Simulation summary

Task: estimate the r2SCAN+rVV10 result for a shorted capacitor of wurtzite Al0.67Sc0.33N (0001) on Mo(110) and under Ru(0001) (8 cation planes thick, ordered alloy with zigzag chains of the rarer cation, bcc Mo and hcp Ru strained to fit the film, abrupt single-domain model, polarized away from the top interface, at the interface that the polarization points away from) (remark: not checked against measurements).
Answer: areal density of contacts from the film's Al to the electrode's Ru 14.5 per nm², shortest length of contacts from the film's Al to the electrode's Ru 2.85 Å and mean length of contacts from the film's Al to the electrode's Ru 2.98 Å